DFT results

| Crystal | Space group | Functional | Volume per atom [Å³ per atom] |
|---|---|---|---|
| Sr₄PbO₆ | R3̄c, #167 | DFT (r2SCAN) | 16 |
| AgMgInSe3 | Cm | r2SCAN+rVV10 | 27 |